Computed values

* wurtzite-phase Al₀.₆₇Sc₀.₃₃N(0001) layer between two platinum (111) contacts held at the same potential, 8 cation planes thick, ordered alloy with zigzag chains of the rarer cation, fcc Pt strained to fit the film, abrupt single-domain model, with Al in place of the metal of the electrode's first plane at its top interface, polarized toward the top interface, planes counted from the interface that the polarization points away from: r²SCAN+rVV10 (remark: not checked against measurements; an electrode reconstructed) out-of-plane polar cation-anion offset in cation plane 1 0.42 Å, out-of-plane polar cation-anion offset in cation plane 2 0.49 Å, out-of-plane polar cation-anion offset in cation plane 3 0.49 Å, out-of-plane polar cation-anion offset in cation plane 4 0.49 Å, out-of-plane polar cation-anion offset in cation plane 5 0.49 Å, out-of-plane polar cation-anion offset in cation plane 6 0.49 Å
* metal-ferroelectric-metal stack of (001)-oriented P4mm PbTiO₃ and Au(001) electrodes at zero bias, slab of 16 cation planes, TiO₂ and PbO terminating the bottom and top, fcc Au strained to fit the film, sharp single-domain model, upward P after spontaneous reversal of the starting downward P, planes indexed from the interface with negative polarization bound charge: r²SCAN+rVV10 (remark: not checked against measurements; the electrode is strained by up to 5.7%) out-of-plane polar cation-anion offset in cation plane 1 0.29 Å, out-of-plane polar cation-anion offset in cation plane 2 0.31 Å, out-of-plane polar cation-anion offset in cation plane 3 0.29 Å, out-of-plane polar cation-anion offset in cation plane 4 0.35 Å, out-of-plane polar cation-anion offset in cation plane 5 0.28 Å, out-of-plane polar cation-anion offset in cation plane 6 0.36 Å
* t-PbZr₀.₅Ti₀.₅O₃(001) (space group P4mm) between Co-terminated CoAl(001) electrodes in short circuit, 17 cation planes thick, ending in PbO, ordered alloy, CsCl-type CoAl strained to fit the film, abrupt single-domain model, planes counted from the interface that the polarization points away from: r²SCAN+rVV10 (remark: not checked against measurements) out-of-plane polar cation-anion offset in cation plane 1 0.50 Å, out-of-plane polar cation-anion offset in cation plane 2 0.30 Å, out-of-plane polar cation-anion offset in cation plane 3 0.46 Å, out-of-plane polar cation-anion offset in cation plane 4 0.34 Å, out-of-plane polar cation-anion offset in cation plane 5 0.45 Å, out-of-plane polar cation-anion offset in cation plane 6 0.34 Å